First-principles data

When a molecule of N₂ occupying an interstice of an amorphous InGaZnO₄ network quenched at 270 kelvin per picosecond (mean over sites beside voids, Fermi level at the conduction band minimum, against N2 gas) is calculated with hybrid DFT (HSE06) (remark: a learned potential made the glass; not checked against measurements; without dispersion), the defect formation energy E^f[X^q] for q = 0 is 0.83 eV.
We ran optB88-vdW//rev-vdW-DF2 on Ru(0001) with adsorbed cyclo-C(CH₃)CH₂CH₂CHCH (remark: the same calculation in rev-vdW-DF2 missed its lab check) and found that its ΔE_form (ref. CH₄(g) and H₂(g)) is 4.03 eV.
When CH₃C(O)N/Cu(111) is calculated with RPBE//rev-vdW-DF2 (remark: the same calculation in rev-vdW-DF2 missed its lab check), the ΔE_form (ref. CH₄(g), NH₃(g), H₂O(g), H₂(g)) is 3.93 eV.
We ran rev-vdW-DF2 on P2 adsorbed on Al-terminated RuAl(100) (remark: this method missed its lab check) and found that its ΔE_form (ref. PH₃(g) and H₂(g)) is -1.50 eV.
We ran RPBE//rev-vdW-DF2 on the adsorption system SiOC(CH₃)(CHC(CH₃)(O)) on molybdenum (321) (remark: the same calculation in rev-vdW-DF2 missed its lab check) and found that its ΔE_form (ref. CH₄(g), H₂O(g), SiH₄(g), H₂(g)) is 3.47 eV.
We ran HSE06 (relaxed in HSE06) on interstitial oxygen in amorphous indium gallium zinc oxide (In:Ga:Zn = 3:2:1) (at a site where it rests at charge 0 as a peroxide ion, with O bonded to Ga at 1.93 Å, In at 2.28 Å, and O bonded to In at 2.25 Å, Fermi level at the conduction band minimum, against ½O2) (remark: a learned potential made the glass; not checked against measurements, and a related check on crystals missed; one site in one model; a lower form of another sort isn't counted) and found that its defect formation energy E^f[X^q] for q = -1 is 0.80 eV.
We ran rev-vdW-DF2 on Sc(CH3C(O)CHC(CH2)O)(acac)2 adsorbed on Al/Sc-terminated Al3Sc(111) (acac: acetylacetonate) (remark: this method missed its lab check) and found that its energy of formation from Sc(s), CH₄(g), H₂O(g) and H₂(g) is 7.40 eV.
We ran optB88-vdW//rev-vdW-DF2 on Ir(CH2CHCHCH2) adsorbed on Ir(211) (remark: the same calculation in rev-vdW-DF2 missed its lab check) and found that its reaction energy of formation from solid iridium, gaseous CH₄ and gaseous H₂ is 1.99 eV.
When an O vacancy holding two H in amorphous Ga2O3 (mean over sites, Fermi level at the conduction band minimum, against ½O2 and ½H2) is calculated with HSE06 (relaxed in HSE06) (remark: a learned potential made the glass; not checked against measurements), the defect formation energy E^f[X^q] for q = +2 is 4.93 eV and the defect formation energy E^f[X^q] for q = 0 is 4.46 eV.
We ran rev-vdW-DF2 on BC adsorbed on Si-terminated PtSi(011) (axes b < a < c) (remark: this method missed its lab check; the surface itself rearranges) and found that its formation energy relative to BH₃(g), CH₄(g) and H₂(g) is 2.30 eV.
We ran optB88-vdW//rev-vdW-DF2 on CH₂C(CH₂)NCHC adsorbed on the (111) facet of NiSi₂ with Si as the terminating layer (remark: the same calculation in rev-vdW-DF2 missed its lab check) and found that its formation energy relative to CH₄(g), NH₃(g) and H₂(g) is 5.97 eV.
We ran hybrid DFT (HSE06) on an O vacancy near the interface of SiO2 on 4H-SiC(1-100) (5.5 Å into the amorphous SiO2 from interface 2, at a site bonded to 2 Si, Fermi level at the VBM of 4H-SiC, against O2 molecules) (remark: one site in one model; not checked against measurements) and found that its E^f (q = +2) is 4.35 eV, its E^f (q = +1) is 5.46 eV and its E^f (q = 0) is 5.40 eV.
When CNH adsorbed on RhAl(110) exposing both Al and Rh atoms is calculated with r2SCAN+rVV10//rev-vdW-DF2 (remark: the same calculation in rev-vdW-DF2 missed its lab check), the formation energy relative to CH₄(g), NH₃(g) and H₂(g) is 2.05 eV.
When CH2CHCHC adsorbed on W(110) is calculated with rev-vdW-DF2 (remark: this method missed its lab check), the ΔE_form (ref. CH₄(g) and H₂(g)) is 2.28 eV.
We ran HISS on (N₂)_i in amorphous In–Ga–Zn–O (In:Ga:Zn = 1:2:1) (at a site beside a void where it rests at charge 0 as an N2 molecule, with N bonded to no metal, and N bonded to no metal, Fermi level at the conduction band minimum, against N2 gas) (remark: a learned potential made the glass; not checked against measurements; without dispersion; one site in one model) and found that its defect formation energy E^f[X^q] for q = 0 is 1.22 eV.
We ran DFT (r2SCAN) on amorphous gallium zinc oxide (1:5 Ga:Zn) with one O replaced by Cl (at an O site originally bonded to Ga at 1.80 Å, Ga at 1.82 Å, Zn at 1.96 Å, Fermi level at the conduction band minimum, against ½Cl2 and ½O2) (remark: a learned potential made the glass; not checked against measurements; one site in one model; the ion has left its site, so it's more like an interstitial near a neutral vacancy; includes a lasting rearrangement of the glass) and found that its defect formation energy E^f[X^q] for q = -1 is 2.76 eV.
When self-trapped holes (peroxide, charge state +2) in amorphous In-Zn-O (In:Zn = 2:1) (on atoms within a few Å of an O site at the top of the valence band, originally bonded to Zn at 1.98 Å, Zn at 1.98 Å, In at 2.09 Å, In at 2.21 Å, Fermi level at the conduction band minimum, against the perfect film) is calculated with hybrid DFT (HSE06) (remark: a learned potential made the glass; not checked against measurements, and a related check on crystals missed; one site in one model), the defect formation energy E^f[X^q] for q = +2 is 2.41 eV.
When F on O's site in amorphous Ga-Zn oxide (Ga:Zn = 2:1) (at an O site originally bonded to Ga at 1.85 Å, Ga at 2.03 Å, Zn at 2.12 Å, Zn at 2.15 Å, Fermi level at the conduction band minimum, against ½F2 and ½O2) is calculated with HSE06 (relaxed in HSE06) (remark: a learned potential made the glass; not checked against measurements; one site in one model), the defect formation energy E^f[X^q] for q = +1 is -0.45 eV.
When Mo((CH3)3CNH2)((CH3)3CN)(NH) adsorbed on Mo/N-terminated β-Mo2N(001) is calculated with rev-vdW-DF2 (remark: this method missed its lab check), the energy of formation from Mo(s), CH₄(g), NH₃(g) and H₂(g) is 3.00 eV.
We ran r2SCAN+rVV10//rev-vdW-DF2 on CH3CH2CHC adsorbed on Si-terminated TiSi(210) (axes b < c < a) (remark: the same calculation in rev-vdW-DF2 missed its lab check) and found that its ΔE_form (ref. CH₄(g) and H₂(g)) is 3.71 eV.
We ran hybrid DFT (HSE06) on H interstitial in amorphous Ga-Zn-O (Ga:Zn = 1:2) (mean over 3 sites with 2 Zn around the hydroxyl's O, Fermi level at the conduction band minimum, against ½H2) (remark: a learned potential made the glass; not checked against measurements) and found that its defect formation energy E^f[X^q] for q = +1 is -0.69 eV.
When amorphous indium gallium oxide (2:1 In:Ga) with one O replaced by F (mean over 5 sites with 1 In + 1 Ga around the defect's anion, Fermi level at the conduction band minimum, against ½F2 and ½O2) is calculated with hybrid DFT (HSE06) (remark: a learned potential made the glass; not checked against measurements; some of its traps are shallow in r2SCAN, and may ionise in a larger cell), the defect formation energy E^f[X^q] for q = -1 is 1.08 eV.
We ran HISS on interstitial fluorine in amorphous indium gallium zinc oxide (In:Ga:Zn = 1:1:4) (at a site where it rests at charge -1 as a fluoride ion, with F bonded to Zn at 2.07 Å, In at 2.16 Å, Zn at 2.48 Å, Fermi level at the conduction band minimum, against ½F2) (remark: a learned potential made the glass; not checked against measurements; one site in one model) and found that its defect formation energy E^f[X^q] for q = -1 is -4.03 eV.
When CH3CNCH adsorbed on Ni-terminated δ-Ni2Si(100) (axes b < a < c) is calculated with r2SCAN+rVV10//rev-vdW-DF2 (remark: the same calculation in rev-vdW-DF2 missed its lab check), the formation energy relative to CH₄(g), NH₃(g) and H₂(g) is 4.36 eV.